Simulation summary

Crystal & Theory & Modulus of rigidity [GPa] & E-modulus [GPa] \\
\hline
vacancy-ordered double perovskite Cl6Rb2Zr & r²SCAN+rVV10 & 10 & 24 \\